{"formula": "InGaAl2Sb4", "sg": "P222", "xc": "r2SCAN", "density of states N(E) averaged over approximately E_F ± 0.4 eV [states/eV per atom]": 0.352}
{"formula": "HfZrTi₂Te₈", "sg": "P2/m", "case": "periodic 2/2 multilayer", "xc": "rev-vdW-DF2", "density of states N(E) averaged over approximately E_F ± 0.4 eV [states/eV per atom]": 0.455}
{"formula": "antiperovskite Lu3AlC", "sg": "Pm-3m", "xc": "vdW-DF-C09", "density of states N(E) averaged over approximately E_F ± 0.4 eV [states/eV per atom]": 0.417}
{"formula": "AgCuIn₂", "sg": "P6̄m2", "xc": "WC", "density of states N(E) averaged over approximately E_F ± 0.4 eV [states/eV per atom]": 0.334}
{"formula": "LaCoSi₃", "sg": "I4mm", "xc": "WC", "density of states N(E) averaged over approximately E_F ± 0.4 eV [states/eV per atom]": 0.372}
{"formula": "ordered TiSe₀.₅S₀.₅", "sg": "P6̄m2", "case": "periodic 1/1 multilayer", "xc": "PBEsol", "density of states N(E) averaged over approximately E_F ± 0.4 eV [states/eV per atom]": 0.578}
{"formula": "Nb₃Ru", "sg": "Cmcm", "xc": "OFR2", "density of states N(E) averaged over approximately E_F ± 0.4 eV [states/eV per atom]": 0.637}
{"formula": "Ru₂BC", "sg": "P6̄m2", "case": "periodic 4/4 multilayer", "xc": "MS-PBEl", "density of states N(E) averaged over approximately E_F ± 0.4 eV [states/eV per atom]": 0.375}
{"formula": "CsRbCd₂Sb₂", "sg": "P4mm", "xc": "optB88-vdW", "density of states N(E) averaged over approximately E_F ± 0.4 eV [states/eV per atom]": 0.143, "Voigt–Reuss–Hill shear modulus [GPa]": 9.49, "VRH-averaged elastic modulus E [GPa]": 24.68, "second-order elastic constant C11 [GPa]": 38.14, "second-order elastic constant C12 [GPa]": 12.05, "second-order elastic constant C13 [GPa]": 13.86}
{"formula": "Co₄PtNi", "sg": "P6/mmm", "xc": "PBEsol+SOC", "density of states N(E) averaged over approximately E_F ± 0.4 eV [states/eV per atom]": 1.113, "maximum site-projected spin moment [μB]": 1.723, "largest single-atom μ_orb (magnitude) [μB]": 0.090}
{"formula": "VB", "sg": "Pnma", "xc": "LDA", "density of states N(E) averaged over approximately E_F ± 0.4 eV [states/eV per atom]": 0.307}
{"formula": "VSe2", "sg": "P-3m1", "xc": "r2SCAN+SOC", "remark": "not the ground state; doubtful", "density of states N(E) averaged over approximately E_F ± 0.4 eV [states/eV per atom]": 0.645}
{"formula": "TaWN", "sg": "P4/nmm", "xc": "mBEEF", "density of states N(E) averaged over approximately E_F ± 0.4 eV [states/eV per atom]": 0.264}
{"formula": "Mo₂FeCoIr₄", "sg": "Pmmm", "case": "periodic 1/1 multilayer", "xc": "WC", "density of states N(E) averaged over approximately E_F ± 0.4 eV [states/eV per atom]": 0.883}
{"formula": "Ti₂Nb₂C₃", "sg": "C2/m", "xc": "LDA", "density of states N(E) averaged over approximately E_F ± 0.4 eV [states/eV per atom]": 0.404}
{"formula": "La₂Pd₄Sb₂AsP", "sg": "P2₁/m", "case": "periodic 2/2 multilayer", "xc": "PBEsol", "density of states N(E) averaged over approximately E_F ± 0.4 eV [states/eV per atom]": 0.378}
{"formula": "Mo₄AlRuN₂", "sg": "P6̄m2", "case": "periodic 2/2 multilayer", "xc": "PBEsol", "density of states N(E) averaged over approximately E_F ± 0.4 eV [states/eV per atom]": 0.668}
{"formula": "HfTiV₄Mo₂N₄", "sg": "Pmn2₁", "case": "periodic 2/2 multilayer", "xc": "PBEsol", "density of states N(E) averaged over approximately E_F ± 0.4 eV [states/eV per atom]": 0.709}
{"formula": "BaGa₃Al", "sg": "I4mm", "xc": "PBEsol", "density of states N(E) averaged over approximately E_F ± 0.4 eV [states/eV per atom]": 0.288}
{"formula": "La₂NiCuAs₂", "sg": "P6̄m2", "xc": "HSE06", "density of states N(E) averaged over approximately E_F ± 0.4 eV [states/eV per atom]": 0.509, "Voigt–Reuss–Hill shear modulus [GPa]": 50.15, "VRH-averaged elastic modulus E [GPa]": 127.9, "second-order elastic constant C11 [GPa]": 183.1, "second-order elastic constant C12 [GPa]": 74.13, "second-order elastic constant C13 [GPa]": 52.19}
{"formula": "TlInSn₂Bi₂", "sg": "Pm", "case": "periodic 1/1 multilayer", "xc": "HSE06", "remark": "doubtful", "density of states N(E) averaged over approximately E_F ± 0.4 eV [states/eV per atom]": 0.412}
{"formula": "ordered Zr₀.₅Ti₀.₅Si₂", "sg": "Amm2", "case": "periodic 1/1 multilayer", "xc": "HSE06", "density of states N(E) averaged over approximately E_F ± 0.4 eV [states/eV per atom]": 0.198}
{"formula": "NiPdB", "sg": "P4/mbm", "case": "periodic 1/1 multilayer", "xc": "r2SCAN", "density of states N(E) averaged over approximately E_F ± 0.4 eV [states/eV per atom]": 0.527}
{"formula": "A15 Mo₃Ga", "xc": "LDA", "remark": "doubtful: the k-mesh, or the interpolation on it, may be too coarse", "density of states N(E) averaged over approximately E_F ± 0.4 eV [states/eV per atom]": 0.467}
{"formula": "Hf₂Ge", "sg": "I4/mcm", "xc": "rMS-RPBEl", "remark": "doubtful", "density of states N(E) averaged over approximately E_F ± 0.4 eV [states/eV per atom]": 0.427}
{"formula": "Ta₃Ni₂", "sg": "I4/mmm", "xc": "r2SCAN", "density of states N(E) averaged over approximately E_F ± 0.4 eV [states/eV per atom]": 0.734}
{"formula": "Li2Cd2Ag", "sg": "P4/m", "case": "1 + 1 superlattice", "xc": "rSCAN", "density of states N(E) averaged over approximately E_F ± 0.4 eV [states/eV per atom]": 0.300}
{"formula": "CoNiGa₂", "sg": "P4/mmm", "case": "periodic 3/3 multilayer", "xc": "LDA", "density of states N(E) averaged over approximately E_F ± 0.4 eV [states/eV per atom]": 0.539, "spin polarization P close to the Fermi level [%]": 2.63, "maximum site-projected spin moment [μB]": 0.297}
{"formula": "Pt₂Pd₂Fe₃Co₃", "sg": "Pmn2₁", "case": "periodic 2/2 multilayer", "xc": "r2SCAN", "density of states N(E) averaged over approximately E_F ± 0.4 eV [states/eV per atom]": 0.725, "spin polarization P close to the Fermi level [%]": -61.86, "maximum site-projected spin moment [μB]": 3.103}
{"formula": "AgAu", "sg": "Pm3̄m", "case": "periodic 1/1 multilayer", "xc": "SG4", "density of states N(E) averaged over approximately E_F ± 0.4 eV [states/eV per atom]": 0.282}
{"formula": "Mo₂IrCo", "sg": "P4/mmm", "xc": "r2SCAN", "density of states N(E) averaged over approximately E_F ± 0.4 eV [states/eV per atom]": 0.629}
{"formula": "CrMoP₂", "sg": "P3̄m1", "case": "periodic 1/1 multilayer", "xc": "HSEsol", "density of states N(E) averaged over approximately E_F ± 0.4 eV [states/eV per atom]": 0.319, "Voigt–Reuss–Hill shear modulus [GPa]": 177.0, "VRH-averaged elastic modulus E [GPa]": 427.4, "ω_max(Γ) of the simulation cell [cm^-1]": 476.9, "ν_H": 0.208, "longitudinal wave velocity of the polycrystalline aggregate [km/s]": 8.375}